With r²SCAN+U, we obtain for AlFeLa2O6 (R-3) an electric field gradient Vzz at La of 7.10 ×10²¹ V/m², a La quadrupolar asymmetry parameter ηQ of 0.00, an absolute value of eQV_zz/h at the lanthanum nucleus of 35.4 MHz, a position of the highest-frequency peak in the lanthanum NQR spectrum of 7.58 MHz, an electric field gradient Vzz at Fe of 0.76 ×10²¹ V/m² and a Fe quadrupolar asymmetry parameter ηQ of 0.02.